Simulation summary

compound & system & functional & result \\
\hline
vapor-phase reaction of the acetylacetonate complex Rh(acac) with GeH$_4$ yielding RhH(GeH$_3$)(acac) & acac: acetylacetonate & ωB97X-D3(BJ) & Ge-H distance (reacting bond in the second reactant) 1.53 Å; Ge-H Mayer bond order (reacting bond in the second reactant) 0.96; Hirshfeld charge on the Ge in the second reactant 0.24 e \\
second intermediate in the aqueous cleavage of the Ge-H bond of GeH3-H by OH⁻ with N(CH3)4⁺ & 3 further explicit waters, etchant at 1 mol/L, its parts already together, associative path; at this point: with the bond broken and a new group on the center & B3LYP-D4/C-PCM & Ge-H distance (bond to the leaving group) 3.636 Å; Ge-O distance (new bond) 1.815 Å; angle between the new bond and the bond to the leaving group 38 degrees \\
intermediate in the aqueous oxidation of the Ge-H bond of Ge(SiH3)(OH)2-H (a cluster model of SiGe) by H2O2 & 3 further explicit waters, etchant at 1 mol/L, multistep oxidation; at this point: adduct & B3LYP-D4/C-PCM & Ge-H distance (bond to the leaving group) 1.542 Å \\
transition state in the aqueous cleavage of the Ge-H bond of GeH2(SiH3)-H (a cluster model of SiGe) by HF with H3O⁺ & 3 further explicit waters, etchant at 1 mol/L, its parts already together, direct path with no adduct; at this point: Ge-F forms, Ge-H breaks and 3 H transfers & B3LYP-D4/C-PCM & Ge-H distance (bond to the leaving group) 1.776 Å; magnitude of the imaginary frequency 783 cm-1; Ge-F distance (forming bond) 2.167 Å; angle between the forming bond and the bond to the leaving group 177 degrees \\